{"formula": "BaCdAsF", "sg": "P4/nmm", "case": "-1.5% uniaxial strain along [001]", "xc": "GW (G₀W₀@HSE06)", "calculated E_g [eV]": 1.87}